Calculated properties

Crystal; Symmetry; Theory; Remark; Result
Rb2Er2PaTe6; C2/m; r²SCAN+rVV10 shifted to the HSE06 gap; 4f levels left out; "theoretical absorption onset relative to the band gap 0.29 eV; photon energy hν at the 10 per micron onset of direct absorption 3.75 eV; α_dir(589 nm) 0.00 per μm; maximum theoretical PV efficiency for a 0.5-micrometer-thick absorber (direct absorption only) 9.4 %"
Cs2NaZrI6; C2/m; HSE06; -; max abs(m) in Zr atomic spheres 0.67 μ_B
K3Bi; P63cm; r²SCAN+rVV10; -; "ab-plane hole mass 9.9 m_0; hole effective mass along the c axis 4.5 m_0"
TaNb2W2; Cmcm; r²SCAN; -; "L* value 79; a* (CIELAB colour) 1; CIELAB yellow-blue coordinate b* 2; CIELAB chroma C* 2"
Sr3RuN3; Cmcm; r²SCAN; -; "hole effective mass along the c axis 0.59 m_0; m_h* (∥ b) 2.4 m_0; hole eff. mass (a direction) 12 m_0"
RbBa2PuO6; P21/c; r²SCAN shifted to the HSE06 gap; -; "refractive index n (λ → ∞) 2.01; ion-clamped dielectric constant 4.04; refractive index n (λ = 589 nm) 2.09; optical birefringence (λ → ∞) 0.031; birefringence at a wavelength of 589 nm 0.031; ν_d 15"
Ba3Rh2MoO9; P63/mmc; r²SCAN; -; E_form -2.29 eV/atom
SrAgScTe3; C2/m; HSE06; -; theoretical bandgap 0.84 eV
Ba2Pd4AuSn3; P-4m2; r²SCAN; -; E_form -0.69 eV/atom
IrCuSn4; I4/mcm; r²SCAN; -; density of electronic states at ε_F 0.20 per eV per atom
InTi3Se6; P-3m1; r²SCAN+rVV10; -; "L* value 67; a* (CIELAB colour) 8; CIELAB yellow-blue coordinate b* 7; CIELAB chroma C* 11"
MgZn2-type KAu2; -; r²SCAN; -; bulk modulus B 62 GPa
MgRh3Ge7; R-3c; r²SCAN; -; "interband ε_2 at 3 eV 21; interband ε_2 at 5 eV 13"
Ba2PdAg; P4/mmm; r²SCAN; -; "ħω_p 4.02 eV; RMS Fermi velocity 5.90 ×10⁵ m/s; ρλ 19.5 ×10⁻¹⁶ Ω m²; lowest plasma frequency ω_p 3.86 eV; largest principal value of ω_p 4.09 eV; ρ_0λ along the best axis 18.4 ×10⁻¹⁶ Ω m²"
Sr2Pd3In; P63/mmc; r²SCAN; -; "L* value 75; a* (CIELAB colour) 5; CIELAB yellow-blue coordinate b* -2; CIELAB chroma C* 6"
Nb12MnAl3; Pmmm; r²SCAN; -; "4d orbital population per Nb atom (occupied states) 4.3; barycentre of the filled part of the Nb 4d band referenced to the Fermi energy -1.86 eV; 3d orbital population per Mn atom (occupied states) 5.6; barycentre of the filled part of the Mn 3d band referenced to the Fermi energy -2.52 eV; 3p orbital population per Al atom (occupied states) 2.2; barycentre of the filled part of the Al 3p band referenced to the Fermi energy -2.46 eV"
CsSn2(AsO4)3; R-3c; r²SCAN; -; theoretical bandgap 3.08 eV
SrHfVO5; C2/c; r²SCAN+U shifted to the HSE06 gap; -; "refractive index n (λ → ∞) 1.94; ion-clamped dielectric constant 3.77; refractive index n (λ = 589 nm) 1.99; optical birefringence (λ → ∞) 0.082; birefringence at a wavelength of 589 nm 0.086; photon energy hν at the 1 per micron onset of direct absorption 2.75 eV"
LaYTeSe; R3m; r²SCAN+rVV10; -; E_form -1.91 eV/atom
RbCrP2S7; C2; r²SCAN; -; average chromium spin moment with its induced spin polarisation included 3 μ_B
AgScGeS3; Cmcm; r²SCAN shifted to the HSE06 gap; -; "theoretical absorption onset relative to the band gap 0.35 eV; photon energy hν at the 10 per micron onset of direct absorption 2.29 eV; α_dir(589 nm) 3.8 per μm; maximum theoretical PV efficiency for a 0.5-micrometer-thick absorber (direct absorption only) 19.7 %"
K2NaPuBr6; P21/c; r²SCAN+U; -; "average volume of potassium atoms by Bader partitioning 22.9 Å³; average volume of sodium atoms by Bader partitioning 9.8 Å³; average volume of plutonium atoms by Bader partitioning 21.4 Å³; average volume of bromine atoms by Bader partitioning 43.8 Å³"
Au4In3Sb3; P3m1; r²SCAN; -; "Au 5d partial density of states at the Fermi level per eV per Au atom 0.096; In 5s partial density of states at the Fermi level per eV per In atom 0.13; In 5p partial density of states at the Fermi level per eV per In atom 0.22; Sb 5s partial density of states at the Fermi level per eV per Sb atom 0.046; Sb 5p partial density of states at the Fermi level per eV per Sb atom 0.45"
BaMg2Hf2O7; I4/mmm; r²SCAN with spin–orbit coupling; -; "energy separation of the spin-split valence bands 0.00 meV; valence-band spin-splitting strength α_v 0.00 eV Å; conduction-band spin splitting 0.00 meV; coefficient α of the linear-in-k spin splitting in the conduction band 0.00 eV Å"
PbTi2O5; Pmmn; r²SCAN; -; "average Bader charge of Pb 1.49 e; average Bader charge of Ti 2.26 e; average Bader charge of O -1.20 e"
BaLaFe2O6; P4/mmm; r²SCAN+U; -; "average volume of barium atoms by Bader partitioning 20.5 Å³; average volume of lanthanum atoms by Bader partitioning 17.2 Å³; average volume of iron atoms by Bader partitioning 7.0 Å³; average volume of oxygen atoms by Bader partitioning 11.7 Å³"
Sc8Ga2Si; C2/m; r²SCAN; -; "shortest Sc–Si distance 2.76 angstrom; shortest Sc–Ga distance 2.77 angstrom"
MgCu5; P-62m; r²SCAN; -; E_form -0.01 eV/atom
CsSrVO4; P21/m; r²SCAN; -; "distance to the convex hull 22 meV atom⁻¹; E_coh per atom 5.46 eV/atom; mass density 3.97 g/cc"
Cu3(TeO3)2F2; C2/m; r²SCAN+rVV10; -; mass density 5.16 g/cc
MgRuTeO6; P42nm; r²SCAN; -; "shortest Te–O distance 1.94 angstrom; shortest Ru–O distance 1.97 angstrom; shortest Mg–O distance 2.02 angstrom"
Ru3B; Cmcm; r²SCAN; -; "elastic stiffness C11 558 GPa; elastic stiffness C12 212 GPa; elastic stiffness C13 193 GPa; elastic stiffness C22 545 GPa; elastic stiffness C23 257 GPa; elastic stiffness C33 494 GPa"